Computed values

## SrEuAu2Zn4Ge2 (Amm2, orthorhombic)
DFT (r2SCAN) results
energy of mixing ΔE_mix (reference states: EuAuZn2Ge and SrAuZn2Ge, both in space group I4mm): 0.102 meV per atom
Hill-averaged Poisson ratio: 0.292
longitudinal wave speed cL in a polycrystal: 3.820 km s⁻¹
polycrystalline shear wave velocity: 2.070 km s⁻¹
Debye temperature from elastic constants: 252.8 K